Simulation summary

When As on Ga's site with added H near the interface of Al2O3 on cation-terminated In0.5Ga0.5As(001) (interface 1 (cation-terminated upper (001) face of In0.5Ga0.5As under Al2O3), 0.6 Å into In0.5Ga0.5As) is calculated with TASK (remark: one site in one model; one charge is only metastable; the passivant doesn't stay bonded at the defect; the same calculation in HSE06 missed its lab check), the transition level above valence band of In0.5Ga0.5As (0/-1) is 0.94 eV.